CdTe (cadmium telluride) (space group F-43m, cubic), N_Te at the Te core of the 30° Shockley partial dislocation, Burgers vector 1/6⟨112⟩, line along ⟨110⟩, glide plane (111), lowest core structure found, one defect per 18.5 Å of line
functional: DFT-r2SCAN
distance from N to its nearest atom (at the core, charge +1): 2.15 Å
Löwdin charge of N (at the core, charge +1): -1.54 e
distance of its best site from the core's centre (charge +1): 2.3 Å
excess Voronoi volume of its best site in the clean core (charge +1): -1.4 %